Calculated properties

Task: estimate the PBEsol result for SrCa₂As₂P (space group #38).
Answer: bulk modulus B 50 GPa

Q: What does PET-OMat-S (machine-learned potential) give for YLaSi₂ (space group #38)?
A: The bulk modulus B is 77 GPa.

Task: estimate the PBEsol result for MoRh (space group #123).
Answer: bulk modulus B 298 GPa

Q: What does PET-OMat-S (machine-learned potential) give for ScHfMo4 (space group F-43m)?
A: The bulk modulus B is 178 GPa.

Task: estimate the PBEsol result for La2OTe2 (space group Ibam).
Answer: bulk modulus B 63 GPa

Q: What does PBEsol give for MgScAu₂Si₂ (space group #187)?
A: The bulk modulus B is 114 GPa.

Task: estimate the rev-vdW-DF2 result for SiSbH (space group #160).
Answer: bulk modulus B 20 GPa

Task: estimate the PET-OMat-S (machine-learned potential) result for V₃CrMo (space group #63).
Answer: bulk modulus B 202 GPa

Q: What does rVV10 give for Pt3TeSe5 (space group P3m1)?
A: The bulk modulus B is 55 GPa.

Q: What does PBEsol give for HfZr5Ga3O3 (space group Cm)?
A: The bulk modulus B is 152 GPa.

Task: estimate the PBEsol result for Mg₂Cd₂SeS₃ (space group #25).
Answer: bulk modulus B 77 GPa

Q: What does PBEsol give for MgCdPb₂P₄ (space group #82)?
A: The bulk modulus B is 55 GPa.

Task: estimate the PBEsol result for GaB4As4Sb (space group Imm2).
Answer: bulk modulus B 113 GPa

Task: estimate the PBEsol result for Pb₇SnTe₈ (space group #123).
Answer: bulk modulus B 45 GPa

Q: What does PBEsol give for BaPt4Au (space group P-6m2)?
A: The bulk modulus B is 161 GPa.

Q: What does PBEsol give for Ta₃Mo₅ (space group #38)?
A: The bulk modulus B is 254 GPa.

Task: estimate the MACE-MPA-0 (machine-learned potential) result for Al₃ScO₆ (space group #148).
Answer: bulk modulus B 188 GPa

Task: estimate the SevenNet-0 (machine-learned potential) result for Ta₃Cu₂ (space group #139).
Answer: bulk modulus B 201 GPa

Task: estimate the PBEsol result for Cd₄RhCu (space group #97).
Answer: bulk modulus B 63 GPa

Task: estimate the HSE06 result for Sc₂ZnAl₃ (space group #166).
Answer: bulk modulus B 90 GPa

Task: estimate the PET-OMat-S (machine-learned potential) result for Mg₂Hg₂RhNi (space group #5).
Answer: bulk modulus B 78 GPa

Task: estimate the LDA result for Mg₂GeSe₄ (space group #121).
Answer: bulk modulus B 30 GPa

Task: estimate the r2SCAN result for Sc₂Te₃ (space group #71).
Answer: bulk modulus B 37 GPa

Task: estimate the PET-OMAD-S (machine-learned potential) result for W₂Al₂S₅O₃ (space group #1).
Answer: bulk modulus B 122 GPa